Simulation summary

Crystal & System & Method & Remark & Result \\
\hline
amorphous In-Zn oxide (In:Zn = 2:1) & O atom (bonded to 2 In and 1 Zn; 3.86 Å from the defect) at interstitial H (charge -1; as a hydroxyl; nearest metals In at 2.5 Å, In at 2.8 Å, In at 2.8 Å, In at 3.1 Å and In at 3.4 Å) & DFT (r2SCAN) & such values missed their lab check; a learned potential made the glass; metals trap two of the electrons, and in HSE06 such forms are almost never as stable as charge +1; includes a lasting rearrangement of the glass & C_Q (e²qQ/h) of ¹⁷O 5.07 MHz; electric-field-gradient (EFG) asymmetry η 0.46 \\
a-In-Ga-O (cation ratio In:Ga = 2:1) & O atom (bonded to 1 In and 3 Ga at 1.96 to 2.28 Å), no defects, quench #1 & HSE06 on r2SCAN geometries & such values missed their lab check; a learned potential made the glass; the sign means little, as η is near 1 & C_Q (e²qQ/h) of ¹⁷O -1.97 MHz \\
amorphous 2:1:2 indium-gallium-zinc oxide & O atom (bonded to 2 In, 1 Ga and 1 Zn; 2.30 Å from the defect) at an O vacancy (charge +2; the missing O was bonded to 2 In, 1 Ga and 1 Zn; nearest metals Zn at 1.9 Å, Ga at 2.0 Å, In at 2.4 Å, In at 2.6 Å and Ga at 3.3 Å) & HSE06 on r2SCAN geometries & such values missed their lab check; a learned potential made the glass & C_Q (e²qQ/h) of ¹⁷O -2.72 MHz \\
amorphous 4:1:1 indium-gallium-zinc oxide & O atom (bonded to 3 In and 1 Ga at 2.00 to 2.42 Å), no defects, quench #4 & HSE06 on r2SCAN geometries & such values missed their lab check; a learned potential made the glass & C_Q (e²qQ/h) of ¹⁷O -4.05 MHz \\
amorphous 2:1:1 indium-gallium-zinc oxide & O atom (bonded to 2 In and 1 Ga; 3.87 Å from the defect) at interstitial H (charge +1; as a hydroxyl; nearest metals Zn at 2.3 Å, Ga at 2.4 Å, Zn at 2.9 Å, Zn at 3.0 Å and In at 3.0 Å) & LAK on r2SCAN geometries & such values missed their lab check; a learned potential made the glass; the structure isn't a minimum in HSE06 & C_Q (e²qQ/h) of ¹⁷O 4.76 MHz \\
amorphous InGaZnO4 quenched at 270 K/ps & O atom (bonded to 2 In, 1 Ga and 1 Zn; 3.94 Å from the defect) at interstitial H (charge -1; as a hydroxyl; nearest metals Zn at 2.5 Å, In at 2.7 Å, Ga at 2.9 Å, In at 3.0 Å and In at 3.0 Å) & LAK on r2SCAN geometries & such values missed their lab check; a learned potential made the glass; it may ionize in a larger cell; metals trap two of the electrons, and in HSE06 such forms are almost never as stable as charge +1 & C_Q (e²qQ/h) of ¹⁷O 3.00 MHz \\
a-In-Zn-O (cation ratio In:Zn = 1:1) & O atom (bonded to 4 In; 2.57 Å from the defect) at an O vacancy holding two H (charge 0; as two H on metals; the missing O was bonded to 4 In; nearest metals In at 2.1 Å, In at 2.1 Å, In at 2.3 Å, In at 2.5 Å and In at 3.5 Å) & DFT (r2SCAN) & such values missed their lab check; a learned potential made the glass; includes a lasting rearrangement of the glass & C_Q (e²qQ/h) of ¹⁷O 1.46 MHz; electric-field-gradient (EFG) asymmetry η 0.42 \\
amorphous 1:1:2 indium-gallium-zinc oxide & O atom (bonded to 2 Ga and 1 Zn at 1.79 to 1.94 Å), no defects, quench #6 & HSE06 on r2SCAN geometries & such values missed their lab check; a learned potential made the glass & C_Q (e²qQ/h) of ¹⁷O 5.58 MHz \\
a-In-Ga-O (cation ratio In:Ga = 1:2) & O atom (bonded to 4 Ga at 1.89 to 2.29 Å), no defects, quench #1 & r2SCAN with semicore states & such values missed their lab check; a learned potential made the glass & C_Q (e²qQ/h) of ¹⁷O 3.00 MHz \\
In2O3 with an amorphous structure & O atom (bonded to 3 In; 3.50 Å from the defect) at interstitial H (charge +1; as a hydroxyl; nearest metals In at 2.7 Å, In at 2.7 Å, In at 2.7 Å, In at 2.8 Å and In at 2.9 Å) & HSE06 on r2SCAN geometries & such values missed their lab check; a learned potential made the glass & C_Q (e²qQ/h) of ¹⁷O 3.65 MHz \\
amorphous 3:1:2 indium-gallium-zinc oxide & O atom (bonded to 2 In and 1 Ga; 3.61 Å from the defect) at an O vacancy holding one H (charge +1; as H on metal; the missing O was bonded to 2 In and 2 Zn; nearest metals Zn at 1.8 Å, In at 2.1 Å, In at 2.5 Å, Zn at 2.6 Å and In at 3.1 Å) & LAK on r2SCAN geometries & such values missed their lab check; a learned potential made the glass & C_Q (e²qQ/h) of ¹⁷O 4.24 MHz \\
amorphous 1:2:1 indium-gallium-zinc oxide & O atom (bonded to 2 Ga and 1 Zn; 2.55 Å from the defect) at interstitial H (charge -1; as a hydroxyl; nearest metals Zn at 2.5 Å, Zn at 2.5 Å, Zn at 2.5 Å, Ga at 3.2 Å and Ga at 3.2 Å) & LAK on r2SCAN geometries & such values missed their lab check; a learned potential made the glass; metals trap two of the electrons, and in HSE06 such forms are almost never as stable as charge +1; includes a lasting rearrangement of the glass & C_Q (e²qQ/h) of ¹⁷O 4.59 MHz \\
amorphous Ga2O3 & O atom (bonded to 3 Ga at 1.87 to 1.92 Å), defect-free, quenched sample 3 & LAK on r2SCAN geometries & such values missed their lab check; a learned potential made the glass & C_Q (e²qQ/h) of ¹⁷O 3.96 MHz \\
amorphous In-Ga-Zn oxide (In:Ga:Zn = 2:1:3) & O atom (bonded to 4 In; 3.80 Å from the defect) at an O vacancy (charge +2; the missing O was bonded to 2 In and 1 Zn; nearest metals Zn at 2.1 Å, In at 2.2 Å, In at 2.3 Å, In at 3.3 Å and Zn at 3.5 Å) & HSE06 on r2SCAN geometries & such values missed their lab check; a learned potential made the glass & C_Q (e²qQ/h) of ¹⁷O -1.63 MHz \\
a-In-Ga-O (cation ratio In:Ga = 3:1) & O atom (bonded to 3 In; 2.85 Å from the defect) at interstitial H (charge +1; as a hydroxyl; nearest metals Ga at 2.4 Å, In at 2.5 Å, Ga at 2.5 Å, In at 2.5 Å and In at 2.6 Å) & DFT (r2SCAN) & such values missed their lab check; a learned potential made the glass; the structure isn't a minimum in HSE06 & C_Q (e²qQ/h) of ¹⁷O 6.22 MHz; electric-field-gradient (EFG) asymmetry η 0.24 \\
amorphous 1:1:4 indium-gallium-zinc oxide & O atom (neighbours Zn at 1.94 Å (which has 4 O), In at 2.07 Å (5 O), In at 2.11 Å (5 O); 2.54 Å from the defect) at interstitial H (charge -1; as H on metal; nearest metals Ga at 1.6 Å, In at 2.2 Å, Zn at 2.5 Å, In at 3.4 Å and Ga at 3.5 Å) & DFT (r2SCAN) & such values missed their lab check; a learned potential made the glass; usually not the lowest form at this charge; includes a lasting rearrangement of the glass & C_Q (e²qQ/h) of ¹⁷O 3.84 MHz; electric-field-gradient (EFG) asymmetry η 0.59 \\